Calculated properties

MoS2, sheet by DFT (LDA) -> mean in-plane Young's modulus of the sheet 140.4 N/m
tungsten(IV) telluride, nanosheet by revPBE -> mean in-plane Young's modulus of the sheet 83.16 N/m
tungsten(IV) selenide, nanosheet by DFT-PBE -> mean in-plane Young's modulus of the sheet 115.4 N/m
SrBi2Te4, nanosheet by DFT-PBEsol -> mean in-plane Young's modulus of the sheet 63.52 N/m
Sc2SeTe2, nanosheet by SevenNet-l3i5 (machine-learned potential) -> mean in-plane Young's modulus of the sheet 44.87 N/m
tantalum carbosulfide, nanosheet by PET-MAD-S 1.6 (machine-learned potential) -> mean in-plane Young's modulus of the sheet 183.9 N/m
GaSe, sheet by PET-OMAD-S (machine-learned potential) -> mean in-plane Young's modulus of the sheet 65.39 N/m
ordered W0.5Mo0.5S2, nanosheet by DFT-r2SCAN -> mean in-plane Young's modulus of the sheet 138.8 N/m
zirconium(IV) selenide, nanosheet by PET-OMat-S (machine-learned potential) -> mean in-plane Young's modulus of the sheet 58.41 N/m
MoSSe, nanosheet by PET-OMAD-S (machine-learned potential) -> mean in-plane Young's modulus of the sheet 111.9 N/m
tungsten(IV) sulfide, nanosheet by CHGNet 0.3.0 (machine-learned potential) -> mean in-plane Young's modulus of the sheet 74.85 N/m
molybdenum(IV) telluride, nanosheet by RPBE -> mean in-plane Young's modulus of the sheet 72.26 N/m